Q: What does r2SCAN+rVV10 give for Cu2CdSnTe2S2 [Fmm2]?
A: The B0 is 61 GPa.

Q: What does r²SCAN give for LaMnGa6 [P4/mmm]?
A: The B0 is 75 GPa.